DFT results

Crystal & System & Method & Remark & Result \\
\hline
breaking of the Si-O bond in a cluster model of SiGe, SiH₂(GeH₃)-OH, on reaction with F⁻ in the aqueous phase & 3 further explicit waters, etchant at 1 mol/L, associative path & ωB97M-V/C-PCM//B3LYP-D4 & this method missed its lab check; no saddle was found, so a constrained structure stands in for it & Gibbs free energy of the first transition state (Si-F bond formation) relative to the separated reactants at 25 °C 47.2 kJ/mol; Gibbs free energy of TS2 (Si–O bond cleavage with H transfer) relative to the separated reactants at 25 °C 90.3 kJ/mol \\
the aqueous cleavage of the Si-Sb bond of SiF3-SbH2 (a cluster model of antimony-doped silicon) by F⁻ & 3 further explicit waters, etchant at 1 mol/L, associative path & LC-ωPBE-D3(BJ)/SMD//B3LYP-D4 & this method missed its lab check; no saddle was found, so a constrained structure stands in for it & Gibbs free energy of the first transition state (Si-F bond formation) relative to the separated reactants at 25 °C 35.2 kJ/mol \\
wet-etch step in which aqueous F⁻ breaks the Si-O bond of SiH₂(OSiH₃)-OSiH₃ (a cluster representing HSQ) & 3 further explicit waters, etchant at 1 mol/L, associative path & PBE0-D3(BJ)/SMD//B3LYP-D4 & this method missed its lab check; no saddle was found, so a constrained structure stands in for it & Gibbs free energy of the first transition state (Si-F bond formation) relative to the separated reactants at 25 °C 51.0 kJ/mol; relative free energy of TS2 at 25 °C (Si-O cleavage, separated reactants taken as zero) 67.0 kJ/mol \\
the aqueous cleavage of the Ge-N bond of GeF3-NH2 (a cluster model of the oxidised surface of a nitride of Ge) by H3PO4 & 3 further explicit waters, etchant at 1 mol/L, associative path & r²SCAN-D4/SMD//B3LYP-D4 & this method missed its lab check; in ωB97M-V/SMD it lies below a neighboring minimum, so is no barrier from that side & relative Gibbs energy of TS1 (Ge-O bond forming and H transfer, 25 °C, separated reactants taken as zero) 20.6 kJ/mol \\